Computed values

Li_Ti in a-Ti47N33O20, average over sites
functional: DFT (r2SCAN)
remark: not checked against measurements; a learned potential made the glass; sites were chosen for an easy hop of the host's atom
binding energy to a neighboring Ti vacancy (positive = attractive): -0.37 eV
barrier to jump into a neighbouring Ti vacancy: 0.09 eV
excess activation energy of vacancy-mediated hopping over Ti's own (hop barrier difference less vacancy binding): -0.38 eV

monoclinic zirconium oxide, point defect Au(Zr), charge 0, spin 1/2, about C1 symmetry, nucleus: Zr with 7 O at 2.08 to 2.18 Å, 2.08 Å from the atom with the most spin
functional: r²SCAN on HSE06 geometries
remark: this charge is never the stable one; the isotropic part lacks core polarization; in a test radical the isotropic part was over 25% off the all-electron value
⁹¹Zr dipolar hyperfine term T (A∥ = a_iso + 2T): -0.52 MHz

amorphous In-Zn oxide (In:Zn = 1:2), O atom (neighbours In at 2.05 Å (which has 4 O), In at 2.15 Å (5 O), In at 2.27 Å (5 O); 2.35 Å from the defect) at an O vacancy (charge +2; the missing O was bonded to 2 In and 2 Zn; nearest metals Zn at 2.2 Å, In at 2.5 Å, Zn at 2.6 Å, In at 2.6 Å and Zn at 3.3 Å)
functional: DFT (r2SCAN)
remark: not checked against measurements; a learned potential made the glass; without the cell's charged background, about 0.2 eV higher per unit of positive charge; with the core hole its sign may differ
initial-state contribution to the O 1s binding energy shift from the average over O atoms in the defect-free film: 0.19 eV
O 1s BE shift (initial state only, same atom, defective minus pristine): 0.66 eV

hafnium zirconate [Pc, #7], point defect S(O), polar orthorhombic phase, Hf and Zr in alternate (001) planes, charge +1, spin 1/2, on the O site with 2 Hf and 1 Zr at a mean 2.11 Å, about C1 symmetry, nucleus: O with 2 Hf at 2.15 to 2.25 Å and 2 Zr at 2.18 to 2.23 Å, 2.88 Å from the atom with the most spin
functional: hybrid DFT (HSE06)
remark: this charge is never the stable one
isotropic ¹⁷O HFCC: -6.94 MHz
¹⁷O dipolar hyperfine coupling T (A∥ = a_iso + 2T): -3.44 MHz
eQV_zz/h at the ¹⁷O nucleus: -1.62 MHz
quadrupole asymmetry parameter: 0.36
local spin population from Voronoi analysis: 0.020 electrons
s-orbital spin population in the atom's PAW sphere: 0.001 electrons

α-cristobalite SiO2(101) with 4.9 single silanols per nm², etch step (*CH2)SiF2(CH3) + HF(g) + NH3(g) → *CH3 + NH3(g) + SiF3(CH3)(g) (HF breaking the last Si-C back bond, with NH3 as the proton's relay), 1.63 nm² cell
functional: r²SCAN+rVV10
remark: this method missed its lab check on barriers; a higher saddle may lie on the way; a proton is already shared or passed in the adsorbed state; the saddle covers only a later part of the step
ΔE‡ relative to the adsorbed reactants: 1.66 eV

Os2Al3 [I4/mmm, #139], freestanding 0.67 nm (101) film, 11-atomic-layer slab with two Al-terminated surfaces, each cleaved 0.59 Å above the underlying Al layer
functional: PBEsol on rescaled r²SCAN geometries
remark: this method missed its lab check on elements' work functions
work function Φ: 3.91 eV

molybdenum [Im-3m, #229], Cr_Mo at a ⟨100⟩-type edge dislocation, slip vector ⟨100⟩ on (011), line sense along ⟨011⟩, one defect per 8.9 Å of dislocation length
functional: DFT (PBEsol)
Cr nearest-neighbour distance at the dislocation core: 2.43 Å
Löwdin atomic charge of Cr at the dislocation core: 0.27 e
distance r from the core center, most stable site: 1.7 Å
percentage excess in Voronoi volume at its preferred site in the pristine core: -6.2 %

bare Ge(001)-2×1 surface, reaction H2S(g) → SH* + H* (dissociative adsorption) at the two atoms of one dimer (bare Ge and bare Ge), 2.56 nm² supercell
functional: rev-vdW-DF2//r²SCAN+rVV10
remark: r2SCAN+rVV10 missed its lab check on barriers
forward reaction barrier from the adsorbed state: 0.38 eV
transition state energy with respect to the isolated reactants: -0.29 eV
reverse reaction barrier: 1.09 eV

reaction AlH3(N(CH3)3)* → AlH3* + N(CH3)3* on Al-terminated Al3Ta(110) precovered with 17.9 Ta per nm², supercell area of 1.4 nm²
functional: optB88-vdW//rev-vdW-DF2
remark: the same calculation in rev-vdW-DF2 missed its lab check on clean surfaces' barriers; a bond is so stretched that an adsorbate may be little more than its pieces; an adsorbed state may be short-lived; it may split as it lands; further bonds break past the saddle
activation energy (Ea) relative to the adsorbed reactant state: 0.91 eV

tetragonal perovskite barium titanium oxide, point defect Bi(Ba)
functional: hybrid DFT (HSE06)
remark: the perfect host is probably unstable at 0 K
nearest-neighbour Bi–O distance, charge state +1: 2.23 Å
distance of the Bi atom from the lattice site, charge +1: 0.61 Å

cubic diamond (carbon), S(C)-B(C) pair, charge 0, spin 1/2, about Cs symmetry, nucleus: C with 4 C at 1.53 to 1.56 Å, 2.47 Å from the atom with the most spin, mean of 2 alike
functional: r²SCAN on HSE06 geometries
remark: in a test radical the isotropic part was over 25% off the all-electron value
carbon-13 contact hyperfine coupling: 45.5 MHz
dipolar ¹³C hyperfine coupling constant T (A∥ = a_iso + 2T): 0.83 MHz

isolated Al adatom on monolayer WS2 under 3% biaxial tensile strain
functional: r²SCAN+rVV10
remark: this method missed its lab check on barriers; the program warned about an electronic state; may depend on the cell and k-mesh
Ea for hopping along the fast-diffusion direction: 0.280 eV

Al(CH3)2Cl on Al-terminated θ-CuAl2(001) at a dmap precoverage of 2.2 per nm², 1.83 nm² cell, dmap: 1-dimethylamino-2-propoxide
functional: RPBE//rev-vdW-DF2
remark: the same calculation in rev-vdW-DF2 missed its lab check on clean surfaces; the surface itself rearranges; the clean surface's cell may differ in width; it binds differently on the clean surface
ΔE_ads relative to the clean surface (positive = weaker adsorption): 0.16 eV

hexagonal La2O3 [P-3m1], Bi on La's site, net spin 0 μB at charge +2 and 1 μB at charge +1
functional: DFT (r2SCAN)
remark: one charge is never the lowest (negative U); one vibration describes it poorly; the host also self-traps holes; from an extrapolated curve; such barriers missed their lab check, and real ones can be far lower
classical activation energy for hole capture at charge +1, from the CC diagram: 0.14 eV
Marcus hole-capture barrier, q = +1: 0.04 eV

β-gallia [C2/m, #12], Ge(Ga)-C(O) pair, ground-state configuration in each charge state
functional: DFT (r2SCAN)
remark: the supercell may bias an open shell's anisotropy; not checked against measurements
dE_f/dε for biaxial strain in the (001) plane, tension positive, q = 0: -114 meV/%
strain derivative of the defect formation energy under uniaxial tension along [100], charge state 0: -20 meV/%

MgZn3Se4 [P-43m], Cr on Mg's site, an ordered alloy
functional: DD-RSH-CAM
remark: less sure for a partly filled d or f shell; this method missed its lab check
(+/0) defect level above the top of the valence band: 0.52 eV
(+/0) defect level below the bottom of the conduction band: 2.85 eV
(0/-) defect level above the top of the valence band: 3.06 eV
(0/-) defect level below the bottom of the conduction band: 0.31 eV

fcc Rh(111) / Ti-terminated C49 TiSi2(010) junction, stack order bottom → top, 12:6 coincidence-lattice match, strained by at most 1.8%, twist angle 14° between consecutive crystals' close-packed rows
functional: r²SCAN + Landauer transport
remark: this method missed its lab check on sharp joins of pure metals; an idealized interface
Sharvin-corrected specific resistance: 7.47 fΩ m²
mean electron reflection probability for incidence from the lower Rh: 95.5 %
mean backscattering probability for electrons from the upper TiSi2: 53.8 %
conductance per area from the Landauer formula: 0.09996 ×10¹⁵ S/m²

sapphire (aluminium oxide), point defect C(O), overall spin moment 1 μB when the defect charge is +1, 2 μB when it is 0
functional: DFT (r2SCAN)
remark: one charge is never the lowest (negative U)
ΔQ in the one-dimensional configuration coordinate diagram (+1/0): 3.77 amu^½ Å
ΔR_max between charge states +1 and 0: 0.64 Å

amorphous InGaZnO4 cooled from the melt at 270 K/ps, Zn atom (bonded to 4 O; 3.01 Å from the defect) at an O vacancy with one H 4.0 Å away (charge +1; as H on metal; the missing O was bonded to 1 In and 2 Zn; the metals nearest to the vacant site are Zn at 1.8 Å, In at 2.2 Å, Zn at 2.3 Å, In at 2.8 Å and Ga at 3.1 Å)
functional: HSE06 on r²SCAN geometries
remark: such values missed their lab check; a learned potential made the glass; includes a lasting rearrangement of the glass
QCC C_Q for Zn-67: 23.2 MHz

amorphous InZnO_x (In/Zn = 2/1), Zn atom (bonded to 4 O; 3.00 Å from the defect) at interstitial H (charge -1; as H on metal; nearest metals Zn at 1.6 Å, Zn at 2.2 Å, Zn at 2.7 Å, In at 2.8 Å and Zn at 3.0 Å)
functional: LAK on r²SCAN geometries
remark: such values missed their lab check; a learned potential made the glass; usually not the lowest form at this charge; includes a lasting rearrangement of the glass
QCC C_Q for Zn-67: 22.9 MHz

clean nickel (111) surface, ordered monolayer of the phosphonic acid C11H25O3P (R-PO(OH)2 → RPO3H* + ½ H2, R = undecyl), surface density 3.21 molecules per nm², 1 in each cell
functional: optB88-vdW on rev-vdW-DF2 geometries
remark: this kind of calculation missed its lab check; such changes were mostly too negative; noisy by about 0.05 eV
work function shift ΔΦ on coating: -1.15 eV

wurtzite gallium(III) nitride, Si(Ga)-Ca(Ga) pair, charge +1, spin 1/2, about C1 symmetry, nucleus: Ga with 4 N at 1.92 to 1.98 Å, 1.98 Å from the atom with the most spin
functional: hybrid DFT (HSE06)
CQ(⁶⁹Ga): 25.3 MHz
quadrupole asymmetry parameter: 0.38
local spin population from Voronoi analysis: -0.005 electrons
s-orbital spin population in the atom's PAW sphere: -0.005 electrons
PAW-sphere p spin population of the atom: -0.011 electrons
Nd↑ − Nd↓ in the atom's PAW sphere: 0.009 electrons

initially clean asymmetric-dimer Si(100)-p(2×2) with Cl added to a coverage of 10.2 × 10¹⁴ atoms/cm², recoil ejection of Si from the surface, kick along the outward normal to the Si atom and not to its ligands, which has 1 Si-Si and 3 Si-Cl bonds to the surface or its ligands and lies 1.03 Å below the highest atom, 1.18 nm² cell at 0 K, one trajectory after a recoil of 4.316 eV, the departing fragment being the kicked atoms with any ligands that hung on them, less any that have broken away
functional: r²SCAN molecular dynamics
rise of the departing fragment at 50.89 fs: 0.52 Å

amorphous InGaO_x (In/Ga = 2/1), O atom (bonded to 3 In and 1 Ga at 1.89 to 2.44 Å), sample 6, generated by quenching, no defect introduced
functional: DFT (r2SCAN)
remark: such values missed their lab check; a learned potential made the glass
¹⁷O quadrupole coupling constant (C_Q): -2.75 MHz
η (EFG): 0.88

InSb (F-43m) with Ca on 3.12% of the In sites (4.5×10²⁰ cm⁻³), periodic array of neutral dopants, at the undoped r2SCAN+rVV10 lattice, no spin-orbit coupling
functional: DFT (r2SCAN)
remark: the same calculation in HSE06 missed its lab check
calculated doping-induced change in the separation of the host-like conduction and valence band edges: 0.082 eV

O2 adsorbed on Ir(111) precovered with 1.2 (Cp) per nm², 1.61 nm² cell
functional: rev-vdW-DF2
net adsorbate charge (Bader partitioning of the electron density): -0.77 e
work function shift upon adsorption: 0.16 eV
highest harmonic vibrational frequency of the adsorbate: 692 cm^-1

a 4-layer stack of GaS in AbbA CaaC AbbA BaaB stacking, sites lettered from the bottom, anions in capitals
functional: optB86b-vdW
remark: not checked against measurements
average electrostatic potential at the atoms of layer 2 relative to those of layer 1 (layers numbered from the bottom): 22.5 mV
average electrostatic potential at the atoms of layer 3 relative to those of layer 2 (layers numbered from the bottom): -15.3 mV
average electrostatic potential at the atoms of layer 4 relative to those of layer 3 (layers numbered from the bottom): -6.9 mV

wurtzite (B4) ZnO with a bare (10-10) surface, W atom (in F4W; bonded to 4 F, and to 2 O of the surface) of the adsorbed product of the step WF5* → WF4* + F* (earlier: WF6 dissociates at its bond to F), 0.75 nm⁻² coverage
functional: r²SCAN ΔSCF on r²SCAN+rVV10 geometries
remark: not checked against measurements; the product may have lower forms; less sure for a transition metal in a compound
ΔBE_initial(W 4f7/2) vs. W bonded to 6 F in WF6(g): -1.97 eV

NH3-assisted Si(NHSiH3)2(NH2)-NH2 + H2O reaction (aqueous Si–N cleavage, silicon nitride cluster model), associative attack at 1 molar etchant, with 3 more water molecules included explicitly
functional: PBE0-D3(BJ)/SMD//B3LYP-D4
remark: this method missed its lab check; ωB97M-V's Si-N barriers are far below those from measured etch rates
ΔG‡(25 °C, largest rise from reactants or any earlier minimum): 61.6 kJ mol⁻¹
base-10 logarithm of the per-bond Eyring rate in s⁻¹ at 25 °C and an etchant concentration of 1 mol L⁻¹: 2.0

ZB GaAs, technetium at the gallium position, in its lowest form at each charge
functional: DFT (r2SCAN)
relaxation volume in charge state +1 with the Fermi level at the valence band maximum: 1.0 Å^3
trace of the relaxation volume tensor for q = +1, EF at the CBM: 18.7 Å^3
slope of defect formation energy vs. (001) biaxial tensile strain, charge state +1, Fermi level at VBM: -5 meV/%
linear coefficient of E_f(ε) for uniaxial stress in the [110] direction, ε > 0 in tension, charge state +1, εF at the VBM: -2 meV/%

ZrSiO4 [I41/amd], N on O's site next to P on Si's site, charge -2, Cs symmetry, local vibrational mode: the highest of 3, mainly a stretch of P-N
functional: DFT (r2SCAN)
remark: its lab check passed, but had no case like this; may lie within the host's longitudinal optical band
mode frequency (harmonic): 1157 cm^-1
harmonic LVM frequency (defect nitrogen as ¹⁵N instead of ¹⁴N): 1136 cm^-1

amorphous Ga-Zn oxide (Ga:Zn = 1:1), O atom (bonded to 1 Ga and 2 Zn; 2.50 Å from the defect) at interstitial H (charge +1; as a hydroxyl; nearest metals Ga at 2.4 Å, Zn at 2.6 Å, Ga at 3.2 Å, Zn at 3.4 Å and Zn at 3.6 Å)
functional: DFT (r2SCAN)
remark: not checked against measurements; a learned potential made the glass; includes a lasting rearrangement of the glass; without the cell's charged background, about 0.2 eV higher per unit of positive charge; with the core hole its sign may differ
initial-state contribution to the O 1s binding energy shift from the average over O atoms in the defect-free film: -0.29 eV
O 1s BE shift (initial state only, same atom, defective minus pristine): -0.05 eV